Calculated properties

GGA-PBE predicts that 2 nm of TiN with Σ5(210) boundaries lined with Sc and Cl has a Cu solution energy of 1.31 eV, a copper migration energy of 0.714 eV and a grain-boundary energy γGB of 0.142 J/m2.